DFT results

At the r²SCAN+rVV10 level, Pb adatom on free-standing graphene with a divacancy (remark: not checked against measurements; the highest hop lies on one face, not in the crossing; leaving the opening costs more) shows a barrier to pass through the sheet from its deepest site of 1.33 eV.
According to PBEsol on HSE06 geometries, a magnesium substitutional on aluminum (Mg(Al)) in α-Al2O3 (charge +1, spin 1, about C1 symmetry, nucleus: O with 4 Al at 1.88 to 2.04 Å, 6.87 Å from the atom with the most spin) has an isotropic ¹⁷O hyperfine coupling a of -6.49 MHz, an axial ¹⁷O hyperfine coupling b (A∥ = a + 2b) of -14.8 MHz, a quadrupole coupling eQVzz/h of ¹⁷O of -1.25 MHz and a net spin on the atom (in its Voronoi cell) of 0.185 electrons.
According to r²SCAN+rVV10, the reaction SiF4(g) → SiF3* + F* (dissociative adsorption) at the two atoms of one dimer (bare Si and bare Si) on otherwise H-covered Si(001)-2×1 (2.36 nm² cell) has a Si-Si distance at the transition state (a bond that the reaction forms) of 2.92 Å, a F-Si distance at the transition state (a bond that the reaction forms) of 2.18 Å and a Si-F distance at the transition state (a bond that the reaction breaks) of 1.65 Å.
According to rev-vdW-DF2, HexSH adsorbed on Mo(110), with half a layer of O in threefold hollows (2×1) (coverage 0.89 per nm², intact) (remark: at best metastable, as a reacted form is lower in r2SCAN+rVV10) has a shortest bond from adsorbate S to surface Mo of 2.44 Å.
At the PBE0-D3(BJ)//ωB97X-D3(BJ) level, dissociative electron attachment to gas-phase BCl(OH)2 forming OH⁻ and BCl(OH) (remark: not checked against measurements) shows a thermochemical threshold energy at 0 K of 4.54 eV.
According to r²SCAN on r²SCAN+rVV10 geometries, a Cl atom (in Cl3Ta; bonded to Ta, and to Co and Si of the surface) of reacted TaCl5 (split into Cl3Ta (on Co and Si), Cl (on Si) and Cl (on Co and Si)) on clean Si-Co-Si trilayer-terminated CoSi2(111) (coverage 0.91 per nm²) (remark: other products may be lower) has a Bader charge of Cl (ground state) of -0.63 e, a Bader charge of Cl (with the core hole, counting its charge) of -0.11 e and an adsorbate's gain of Bader electrons with the core hole (which overstates the charge transfer) of 0.65.
According to BEEF-vdW on rescaled rev-vdW-DF2 geometries, a single Al_Si defect in the first atomic layer of Co/Si-terminated CoSi(100) (remark: the same calculation in rev-vdW-DF2 missed its lab check on pure metals) has a segregation energy (from the like site 4.4 Å deep, negative if this site is favored) of 0.15 eV.
At the scalar-relativistic ωB97M-V level, an isolated neutral O–Mn atom pair (lowest electronic state found, relative to the separate atoms) (remark: not checked against measurements) shows an interaction energy (0.9 Å apart) of 35.68 eV, an interaction energy (1 Å apart) of 19.86 eV, an interaction energy (1.1 Å apart) of 10.13 eV, an interaction energy (1.2 Å apart) of 4.183 eV, an interaction energy (1.3 Å apart) of 0.084 eV and an interaction energy (1.4 Å apart) of -2.169 eV.
According to BEEF-vdW on rev-vdW-DF2 geometries, an ordered monolayer of the carboxylic acid C7H6O2 (R-COOH → RCOO* + H*, R = phenyl, H* on a surface anion) on clean monoclinic ZrO2(-111) (remark: not checked against measurements; a small difference, which magnifies errors) has a reaction energy per added molecule (on going from 2.25 to 4.51 per nm², negative if favourable) of -1.5 eV.
According to LAK, cubic PtSbS (P213) (r2SCAN structure) has a mean Fermi velocity of 4.05 ×10⁵ m/s.
According to transition-state theory on optB88-vdW//r²SCAN+rVV10, (1-ethyl-1,4-cyclohexadiene)(ethylbenzene)ruthenium adsorbed on a full inhibitor layer of bis(dimethylamino)dimethylsilane (bound by SiMe2(NMe2)2 + H* → SiC4H12N* + C2H7N; 2.1 per nm²), less one molecule per cell, on amorphous SiO2 with 4.1 OH per 100 Å² of surface (1.45 nm² cell) (remark: not checked against measurements; one patch of a glass that a learned potential made; the reference layer relaxed to a lower form; the slab has a lower form; with estimated vibrations) has a Arrhenius activation energy of molecular desorption (250 °C) of 1.31 eV, a log10 of the rate constant of molecular desorption in s⁻¹ (150 °C) of 3.5, a log10 of the rate constant of molecular desorption in s⁻¹ (250 °C) of 6.5 and a log10 of the rate constant of molecular desorption in s⁻¹ (350 °C) of 8.5.
At the PBEsol on HSE06 geometries level, a nitrogen–boron defect pair (N(C)–B(C)) in 4H-SiC (4H polytype, charge +1, spin 1/2, on the hexagonal site of C and the quasi-cubic site of C, about C1 symmetry, nucleus: C with 4 Si at 1.89 to 1.91 Å, 3.07 Å from the atom with the most spin) shows an isotropic ¹³C hyperfine coupling a of 9.39 MHz, an axial ¹³C hyperfine coupling b (A∥ = a + 2b) of 9.21 MHz and a net spin on the atom (in its Voronoi cell) of 0.086 electrons.
At the r²SCAN with HSE06 band edges level, an yttrium substitutional on tungsten (Y(W)) in monoclinic WO3 (P21/c) (with the pure elements as reservoirs) (remark: not checked against measurements) shows a formation energy with Fermi level in mid gap of 2.13 eV and a most stable charge with Fermi level in mid gap of -3 e.
According to HSE06 on r²SCAN geometries, an O atom (bonded to 2 Ga and 1 Zn; 2.88 Å from the defect) at an O vacancy holding one H (charge -1; as H on metal; the missing O was bonded to 4 In; nearest metals In at 1.9 Å, In at 2.0 Å, In at 2.5 Å, In at 2.7 Å and Ga at 3.6 Å) in low-density amorphous InGaZnO4 (5.53 g/cm³) (remark: such values missed their lab check; a learned potential made the glass; metals trap two of the electrons, and in HSE06 such forms are almost never as stable as charge +1; includes a lasting rearrangement of the glass) has a quadrupole coupling C_Q of ¹⁷O of 5.99 MHz.
At the RPBE//rev-vdW-DF2 level, C2H2* → CHC* + H* on Al/Ir-terminated IrAl(110) shows an activation barrier from the adsorbed reactant of 1.69 eV and an energy of the transition state relative to the gas-phase reactant of -0.38 eV.
According to one-shot HSE06 on r²SCAN+rVV10 orbitals and geometries, a T-phase (P42/nmc) HfO2 (001) film with 8 layers of metal ions and vacuum on both sides (indexed on a 3.6 × 3.6 × 5.2 Å cell, bare) (remark: not checked against measurements; the k-mesh can miss a band edge) has an ionisation energy (mean of both faces) of 8.46 eV, an electron affinity (mean of both faces) of 2.98 eV and a calculated band gap (counting any surface states) of 5.48 eV.
According to optB88-vdW//rev-vdW-DF2, the elementary step CH3NH2* + * → CH3* + NH2* on Si-terminated TaSi2(10-12) (remark: the same calculation in rev-vdW-DF2 missed its lab check) has an activation barrier from the adsorbed reactant of 1.66 eV and an energy of the transition state relative to the gas-phase reactant of 0.62 eV.
According to LAK on r²SCAN geometries, a Zn atom (bonded to 5 O at 1.97 to 2.22 Å) in amorphous mixed oxide of indium, gallium and zinc in the atomic proportions 2:1:2 (defect-free, quenched sample 3) (remark: such values missed their lab check; a learned potential made the glass; the sign means little, as η is near 1) has a quadrupole coupling C_Q of ⁶⁷Zn of -20.7 MHz.
According to RPBE, the boundary of a (22-43) twin in WC (structure type WC) (remark: not checked against measurements) has a work of separation of 3.73 J/m².
At the PBE0-D3(BJ)//ωB97X-D3(BJ) level, the gas-phase dissociative electron attachment e⁻ + SiCpCl → SiCl + Cp⁻ (remark: not checked against measurements) shows a thermochemical threshold energy at 0 K of 1.46 eV.
At the DFT (PBEsol) level, Au ad-cluster of 5 atoms on W(110) (lowest form found, unreacted with the surface) (remark: the same calculation in r2SCAN+rVV10 missed its lab check; a larger cell may hold a lower, longer shape) shows an energy to detach one atom as an isolated adatom of 0.20 eV.
At the scalar-relativistic MP2 level, an isolated neutral Cl–Ar atom pair (lowest electronic state found, relative to the separate atoms) (remark: not checked against measurements) shows an interaction energy (1.1 Å apart) of 55.75 eV, an interaction energy (1.2 Å apart) of 36.90 eV, an interaction energy (1.3 Å apart) of 25.28 eV, an interaction energy (1.4 Å apart) of 18.13 eV, an interaction energy (1.5 Å apart) of 13.21 eV and an interaction energy (1.6 Å apart) of 9.387 eV.
According to PBEsol + Landauer transport, Ti substituting for Si at the (011) twin boundary in C54 TiSi2 (3.53 solute atoms per nm², with a the shortest axis and c the longest) (remark: the same calculation in r2SCAN missed its lab check on pure metals' clean boundaries; may not be converged) has a specific resistance added to the clean boundary's of 0.914 fΩ m², a specific resistance of 1.70 fΩ m², a mean electron reflection probability of 50.9 % and a Landauer conductance per area of 0.2999 ×10¹⁵ S/m².
According to CCSD(T) with measured sublimation enthalpies, the reaction IrF6(g) + 3/2 SiHCl3(g) + 3/2 H2(g) → Ir(s) + 3/2 SiF4(g) + 9/2 HCl(g) has a reaction enthalpy at 298 K of -12.53 eV.